DFT results

## Ti4CAs2 (space group Pbam)
r²SCAN results
mean Bader basin volume (Ti): 10.7 Å³
mean Bader basin volume (C): 15.1 Å³
mean Bader basin volume (As): 24.7 Å³

## K4NiP2S8 (space group P-1)
r2SCAN+rVV10 results
mean Bader basin volume (K): 21.4 Å³
mean Bader basin volume (Ni): 13.9 Å³
mean Bader basin volume (P): 10.4 Å³
mean Bader basin volume (S): 31.8 Å³

## BaIr2Zn5 (space group Immm)
r²SCAN results
mean Bader basin volume (Ba): 27.8 Å³
mean Bader basin volume (Ir): 25.4 Å³
mean Bader basin volume (Zn): 17.0 Å³

## monoclinic ZnAu3La3 (space group No. 12)
r²SCAN results
mean Bader basin volume (La): 23.9 Å³
mean Bader basin volume (Au): 30.6 Å³
mean Bader basin volume (Zn): 17.8 Å³

## Sc2FeAu (space group P4/mmm)
r²SCAN results
mean Bader basin volume (Sc): 11.2 Å³
mean Bader basin volume (Fe): 21.9 Å³
mean Bader basin volume (Au): 26.9 Å³

## Na2MnScS4 (space group P2/m)
r²SCAN results
mean Bader basin volume (Na): 9.0 Å³
mean Bader basin volume (Mn): 10.5 Å³
mean Bader basin volume (Sc): 9.9 Å³
mean Bader basin volume (S): 29.0 Å³

## orthorhombic Au3Pd2Mn (space group No. 70)
r²SCAN results
mean Bader basin volume (Mn): 11.2 Å³
mean Bader basin volume (Pd): 16.3 Å³
mean Bader basin volume (Au): 17.9 Å³

## tetragonal Sn7AgBa2 (space group No. 115)
r²SCAN results
mean Bader basin volume (Ba): 30.5 Å³
mean Bader basin volume (Ag): 27.6 Å³
mean Bader basin volume (Sn): 32.2 Å³

## tetragonal Cu2Pt5Fe (space group No. 139)
r²SCAN results
mean Bader basin volume (Fe): 9.4 Å³
mean Bader basin volume (Pt): 16.5 Å³
mean Bader basin volume (Cu): 10.2 Å³

## cubic WTaK2O6 (space group No. 225)
r2SCAN+U results
mean Bader basin volume (K): 15.2 Å³
mean Bader basin volume (Ta): 9.3 Å³
mean Bader basin volume (W): 9.3 Å³
mean Bader basin volume (O): 12.6 Å³

## triclinic C8H6Cl2O2 (space group No. 2)
r2SCAN+rVV10 results
mean Bader basin volume (C): 9.1 Å³
mean Bader basin volume (H): 5.8 Å³
mean Bader basin volume (O): 15.2 Å³
mean Bader basin volume (Cl): 28.6 Å³

## monoclinic Ga2Zn2AgCu2 (space group No. 12)
r²SCAN results
mean Bader basin volume (Cu): 13.0 Å³
mean Bader basin volume (Ag): 18.1 Å³
mean Bader basin volume (Zn): 13.0 Å³
mean Bader basin volume (Ga): 15.3 Å³

## FeZn5 (space group Cmmm)
r²SCAN results
mean Bader basin volume (Fe): 13.0 Å³
mean Bader basin volume (Zn): 13.5 Å³

## AgGa6Al (space group P-1)
r²SCAN results
mean Bader basin volume (Ag): 20.3 Å³
mean Bader basin volume (Ga): 19.5 Å³
mean Bader basin volume (Al): 11.9 Å³

## Sr2MnGeSe5 (space group Cmc21)
r2SCAN+rVV10 results
mean Bader basin volume (Sr): 19.1 Å³
mean Bader basin volume (Mn): 13.6 Å³
mean Bader basin volume (Ge): 15.9 Å³
mean Bader basin volume (Se): 32.8 Å³

## monoclinic Ga2AuZr2 (space group No. 12)
r²SCAN results
mean Bader basin volume (Zr): 16.1 Å³
mean Bader basin volume (Au): 23.9 Å³
mean Bader basin volume (Ga): 18.8 Å³